[r2SCAN] Li6SbBi (space group R-3m), +1% biaxial strain in the (0001) plane, other dimensions held (remark: doubtful): shortest Li–neighbor distance in the first coordination shell = 2.835 Å, maximum distance from Li to its first-shell neighbors = 2.895 Å
[PBE] Li2CoRhO4 (space group C2/m): shortest Li–neighbor distance in the first coordination shell = 2.091 Å, maximum distance from Li to its first-shell neighbors = 2.281 Å
[PBEsol] LiScTe4 (space group P2_1/c): shortest Li–neighbor distance in the first coordination shell = 2.874 Å, maximum distance from Li to its first-shell neighbors = 2.943 Å
[PBEsol] Chevrel-phase LiMo6Se8 (space group R-3), +3% uniaxial strain along [1-100] (remark: doubtful: the cell may not be fully relaxed): shortest Li–neighbor distance in the first coordination shell = 2.508 Å, maximum distance from Li to its first-shell neighbors = 2.508 Å
[PBEsol] LiO8Sb3 (space group P2_1/c): shortest Li–neighbor distance in the first coordination shell = 2.012 Å, maximum distance from Li to its first-shell neighbors = 2.151 Å
[PBE] LiNaO2V (space group Cm): shortest Li–neighbor distance in the first coordination shell = 1.982 Å, maximum distance from Li to its first-shell neighbors = 1.983 Å
[PBEsol] AgH2LiO2 (space group Pm): shortest Li–neighbor distance in the first coordination shell = 1.873 Å, maximum distance from Li to its first-shell neighbors = 1.894 Å
[LDA] LiAg2 (space group P2/m): shortest Li–neighbor distance in the first coordination shell = 2.644 Å, maximum distance from Li to its first-shell neighbors = 3.091 Å
[PBEsol] ordered LiTa0.5Nb0.5O3 (space group C2): shortest Li–neighbor distance in the first coordination shell = 2.050 Å, maximum distance from Li to its first-shell neighbors = 2.087 Å